According to RPBE//rev-vdW-DF2, MoF6 adsorbed on Mo(110) already carrying 3.6 C2H5 adsorbates per square nanometre (1.12 nm² cell) (remark: the same calculation in rev-vdW-DF2 missed its lab check on clean surfaces; the layer rearranges into a higher form than its reference, and a lower one may exist; it binds differently on the clean surface) has a change in adsorption energy from the clean surface (positive if weaker) of 0.42 eV. At the r2SCAN+rVV10//rev-vdW-DF2 level, Al(CH3)3 adsorbed on aluminum-terminated RuAl(100) after deposition of 14.9 at./nm² of aluminum (1.07 nm² cell) (remark: the same calculation in rev-vdW-DF2 missed its lab check on clean surfaces; an adsorbed state may be short-lived; the layer is metastable; it binds differently on the clean surface) shows a change in adsorption energy from the clean surface (positive if weaker) of 1.08 eV. According to r2SCAN+rVV10//rev-vdW-DF2, H2 coadsorbed with EtCp on Rh(111) (EtCp preadsorbed at 2.5 nm⁻²) (1.57 nm² cell) (remark: the same calculation in rev-vdW-DF2 missed its lab check on clean surfaces; an adsorbed state may be short-lived; it may split as it lands; the slab's lower magnetic state isn't used; the clean surface's cell may differ in width; it binds differently on the clean surface) has a change in adsorption energy from the clean surface (positive if weaker) of 0.60 eV. According to r2SCAN+rVV10//rev-vdW-DF2, AlI3 adsorbed on Al/Rh-terminated RhAl(110) precovered with 2.8 Me-amd per nm² (1.77 nm² cell, Me-amd: N,N'-dimethylacetamidinate) (remark: the same calculation in rev-vdW-DF2 missed its lab check on clean surfaces; it may split as it lands; an adsorbed state may be short-lived; the clean surface's cell may differ in width) has a change in adsorption energy from the clean surface (positive if weaker) of 0.33 eV.